binary-encounter-Bethe (BEB) theory on Hartree-Fock orbitals with an ωB97M-V threshold predicts that gaseous Ti(C5Me5)H3 (name: trihydrido(pentamethylcyclopentadienyl)titanium) (remark: not checked against measurements) has a peak total electron-impact ionization cross section of 27.9 Å² and an electron energy at the peak of the ionization cross section of 74 eV.
binary-encounter-Bethe (BEB) theory on G0W0 levels//ωB97X-D3(BJ) gives gaseous BF(NH2) (name: amidofluoroboron) (remark: this method missed its lab check) a peak total electron-impact ionization cross section of 5.55 Å².
binary-encounter-Bethe (BEB) theory on G0W0 levels//ωB97X-D3(BJ) gives gaseous Pd(OH)(dmap) (name: (1-dimethylamino-2-propoxo)(hydroxo)palladium) (remark: not checked against measurements) a peak total electron-impact ionization cross section of 27.7 Å² and an electron energy at the peak of the ionization cross section of 80 eV.
binary-encounter-Bethe (BEB) theory on G0W0 levels//ωB97X-D3(BJ) predicts that gaseous MoHCl3 (name: trichlorohydridomolybdenum) (remark: not checked against measurements) has a peak total electron-impact ionization cross section of 15.6 Å² and an electron energy at the peak of the ionization cross section of 70 eV.